{"compound": "Pd₃Sn₂Se₂", "space_group": "R3̄m, rhombohedral", "method": "DFT-r2SCAN", "4d-projected local density of states at the Fermi level per eV per palladium atom": 0.47, "5s-projected local density of states at the Fermi level per eV per tin atom": 0.16, "5p-projected local density of states at the Fermi level per eV per tin atom": 0.24, "4p-projected local density of states at the Fermi level per eV per selenium atom": 0.54}